- In2GaAl3As6 (P31m), neutral Al-on-As antisite (next to 1 Al, 1 Ga and 2 In), 36-atom cell, from the pure elements: DFT-LDA (remark: doubtful: it includes the strain energy of another functional's geometry) formation energy 2.41 eV
- In₆IrSr (Pmma), neutral iridium monovacancy, 32-atom cell, from the pure elements: HSE (remark: doubtful: it includes the strain energy of another functional's geometry) formation energy 1.71 eV